{"formula": "C at the Σ5 (001) twist GB in fcc Ir", "case": "one solute atom per 0.74 nm²", "xc": "DFT (PBEsol)", "remark": "the same calculation in r2SCAN missed its lab check", "segregation energy from interstitial solution in bulk iridium to the energetically most favourable site (negative if bound) [eV]": -1.14}